* hexagonal Ti (P6<sub>3</sub>/mmc), Zn<sub>Ti</sub>: r²SCAN (remark: not checked against measurements) Zn defect formation energy (reference: elemental bulk Zn) -0.32 eV
* Ti substituting for Cu at the Σ5 (310)[001] symmetric tilt grain boundary in fcc Cu, one Ti atom per 0.20 nm² of boundary, pulled along its normal at 0 K with the lateral lattice held, 40-site bicrystal 3.6 Å across at its narrowest with boundaries 12 Å apart: r²SCAN largest atomic magnetic moment (at the highest normal stress) 0.9 μB